Within optB88-vdW on rev-vdW-DF2 geometries, an ordered monolayer of the alkyne C10H18 (R-C≡CH → RCC* + ½ H2, R = octyl) on Ni(111) (clean surface) (areal density 4.81 nm⁻², 1-molecule supercell) (remark: not checked against measurements; uncertain by about 0.2 μB) is found to have a change in the ferromagnetic slab's spin moment on coating of -1.4 μB per molecule.